Computed values

* NH3 on NH-precovered Ir(211) (9.1 NH/nm²), supercell area of 1.09 nm²: rev-vdW-DF2 shortest N-Ir distance (adsorbate N, surface Ir) 2.13 angstrom, maximum N-H bond length within the adsorbate 1.07 angstrom